compound & symmetry & system & theory & magnetic moment per atom [μB per atom] \\
\hline
ordered Ru₂Si₀.₅Ge₀.₅ & P6̄m2 & - & PBE & 0.15 \\
SnV2S6 & - & sheet & WC & 0.21 \\